Task: estimate the r²SCAN+SOC result for Cs3RbH4Po4 (Imm2, orthorhombic) (remark: doubtful: it includes the strain energy of another functional's geometry).
Answer: enthalpy of mixing ΔH_mix from the Amm2 end members RbHPo and CsHPo 2.505 meV/atom